DFT results

r2SCAN meta-GGA run on Ba7VO16(100) slab [Cm] (remark: may be polar) finished: E_surf = 0.31 J m⁻²
r²SCAN+rVV10 run on PbPo(331) slab [Fm-3m] finished: E_surf = 0.44 J m⁻²
r2SCAN meta-GGA run on Ga3Ni2(10-10) slab [P-3m1], spin polarisation off finished: E_surf = 1.55 J m⁻²
r2SCAN meta-GGA run on In6Cu6Ca(013) slab [Immm] finished: E_surf = 0.98 J m⁻²
r²SCAN+rVV10 run on ordered CdTe0.5S0.5(11-3) slab [Cm] finished: E_surf = 0.44 J m⁻²
r²SCAN+rVV10 run on WNb(001) slab [Cmmm] finished: E_surf = 3.23 J m⁻²
r2SCAN meta-GGA run on ZrBaN2(001) slab [P4/nmm] finished: E_surf = 0.60 J m⁻²
r2SCAN meta-GGA run on AlAsO4(211) slab [I-4] finished: E_surf = 1.11 J m⁻²
r2SCAN meta-GGA run on Fe4MnSiB2(001) slab [I4/mcm] finished: E_surf = 2.45 J m⁻²
r2SCAN meta-GGA run on TbNaSi2O6(-111) slab [P-1] finished: E_surf = 1.27 J m⁻²
r2SCAN meta-GGA run on Sc12Al11AsN24 [Pm], (010) surface finished: E_surf = 1.39 J m⁻²
r2SCAN meta-GGA run on Pd3Mg2Y3(130) slab [Cmcm] finished: E_surf = 1.07 J m⁻²
r²SCAN+rVV10 run on KFeP [P4/nmm], (001) surface finished: E_surf = 0.17 J m⁻²
r2SCAN meta-GGA run on Hf6Os7Al16 [Fm-3m], (331) surface finished: E_surf = 2.08 J m⁻²
DFT (PBEsol) run on Ga3Zr2(110) slab [Fdd2] finished: E_surf = 1.90 J m⁻²
r2SCAN meta-GGA run on Ga3SiCN3(11-21) slab [P3m1] (remark: may be polar) finished: E_surf = 2.52 J m⁻²
r2SCAN meta-GGA run on AuCu3-type In3Sc(221) slab [Pm-3m] finished: E_surf = 0.76 J m⁻²
r2SCAN meta-GGA run on LaAg2Ga3 [P6/mmm], (11-21) surface finished: E_surf = 0.89 J m⁻²
r2SCAN meta-GGA run on Mn3C2(10-14) slab [R-3c] finished: E_surf = 2.07 J m⁻²
r2SCAN meta-GGA run on SnMo3Nb3Si(01-12) slab [R3] finished: E_surf = 2.48 J m⁻²
r2SCAN meta-GGA run on Nb3B2 [P4/mbm], (100) surface finished: E_surf = 3.30 J m⁻²
r2SCAN meta-GGA run on Sc3Hf3N5 [Cm], (131) surface finished: E_surf = 1.59 J m⁻²
r²SCAN+rVV10 run on Ga3SbTe3(100) slab [Cm] (remark: may be polar) finished: E_surf = 0.51 J m⁻²
r2SCAN meta-GGA run on Pd3Li(111) slab [Pm-3m] finished: E_surf = 1.30 J m⁻²